First-principles data

With r²SCAN+U, we obtain for K₄NaNp₃O₁₂ [I4/mmm, No. 139] a calculated energy gap of 1.51 eV. With HSE06, we obtain for La₂FeC₂ [Pnma, No. 62] a calculated energy gap of 0.00 eV. Calculations on Ba14Sn3As12 [R3] with HSE06 yield a calculated energy gap of 1.52 eV. With r2SCAN, we obtain for MnFe₃ [P6₃/mmc, No. 194] a calculated energy gap of 0.00 eV.